Calculated properties

Within r2SCAN meta-GGA, rhombohedral Se<sub>2</sub>SnSr [R-3m] is found to have an electron effective mass of 0.24 m0.

tetragonal Ba<sub>2</sub>HfS<sub>2</sub>Se<sub>2</sub> [I4/mmm] (biaxial ε<sub>∥</sub> = +2.4%, (001) plane) was studied in rVV10+SOC (remark: without LO-TO splitting), where its top zone-centre optical mode equals 291 cm^-1.